Q: What does r2SCAN+rVV10 with HSE06 band edges give for Bi at the As position in Al$_4$Sb$_3$As [P$\bar{4}$3m] (an ordered alloy)?
A: The only stable charge is 0.00 e.

Task: estimate the HSE06 hybrid DFT result for Pd at an interstitial site in GaAlSb$_2$ [P$\bar{4}$m2] (an ordered alloy) (remark: a lower state may be missing; this method missed its lab check).
Answer: only stable charge 0.00 e

Task: estimate the DD-RSH-CAM result for B at the In position in InAl$_3$P$_4$ [P$\bar{4}$3m] (an ordered alloy).
Answer: only stable charge 0.00 e

Task: estimate the HSE06 hybrid DFT result for O at the Se position in Ge$_4$SeS$_3$ [P$\bar{1}$] (an ordered alloy).
Answer: only stable charge 0.00 e

Q: What does DD-RSH-CAM give for Pb on Ge's site in Ge4Se3S [P-1] (an ordered alloy, on the 2i site with 1 S + 2 Se neighbours at a mean 2.53 Å)?
A: The only stable charge is 0.00 e.

Task: estimate the r2SCAN with HSE06 band edges result for Ga at the Al position in rhombohedral LAO.
Answer: only stable charge 0.00 e

Q: What does HSE06 hybrid DFT give for P at the Bi position in BiSbTe$_3$ [P2/m] (an ordered alloy) (remark: this method missed its lab check)?
A: The only stable charge is 0.00 e.

Task: estimate the DD-RSH-CAM result for Gd on Al's site in luzonite Ga3AlAs4 [P-43m] (an ordered alloy).
Answer: only stable charge 0.00 e

Q: What does DD-RSH-CAM give for Y on Al's site in InAl3As4 [P-43m] (an ordered alloy)?
A: The only stable charge is 0.00 e.

Q: What does HSE06 hybrid DFT give for Ga at the In position in bixbyite indium(III) oxide (on the 8a site with 6 O neighbours at a mean 2.18 Å) (remark: a further charge may be stable)?
A: The only stable charge is 0.00 e.

Q: What does r2SCAN with HSE06 band edges give for In at the Ga position in GaAl$_3$P$_4$ [P$\bar{4}$3m] (an ordered alloy)?
A: The only stable charge is 0.00 e.

Q: What does HSE06 hybrid DFT give for Sr on Mg's site in MgZnSe2 [P-4m2] (an ordered alloy) (remark: a further charge may be stable)?
A: The only stable charge is 0.00 e.

Q: What does r2SCAN with HSE06 band edges give for B at the Ga position in Ga$_7$AlAs$_8$ [F$\bar{4}$3m] (an ordered alloy, on the 4a site with 4 As neighbours at a mean 2.46 Å)?
A: The only stable charge is 0.00 e.

Task: estimate the r2SCAN+rVV10 with HSE06 band edges result for Er on Al's site in In3AlAs4 [P-43m] (an ordered alloy).
Answer: only stable charge 0.00 e

Q: What does HSE06 hybrid DFT give for Cd at the Sr position in ferroelectric SBT (remark: a further charge may be stable)?
A: The only stable charge is 0.00 e.